Computed values

At the PBEsol level, ordered InP0.75Sb0.25 (space group Cm, monoclinic) shows a V/N of 27.5 Å³/atom.